Compound	System	Method	Remark	Final-state (screening) contribution to the O 1s binding energy shift from the substrate line [eV]
hydroxylated wurtzite ZnO(0001), with 5.6 bridging OH per nm²	surface O atom (bonded to H and Zn; accepting 2 H bonds from O; 0.6 Å above the adsorbate-free surface's top heavy atom) beside intact adsorbed EtOH, coverage 0.92 per nm²	r²SCAN ΔSCF on r²SCAN+rVV10 geometries	the slab has an unscreened polarization field; at best metastable, as a reacted form is lower; a bond of the surface opens	1.43